| formula | theory | remark | proportion of Zn atoms with CN = 3 [%] | proportion of Zn atoms with CN = 4 [%] | proportion of Zn atoms with CN = 5 [%] | proportion of Zn atoms with CN = 6 [%] |
|---|---|---|---|---|---|---|
| amorphous In-Ga-Zn-O (In:Ga:Zn = 1:2:1) | r²SCAN | a learned potential made the glass | 1 | 74 | 24 | 1 |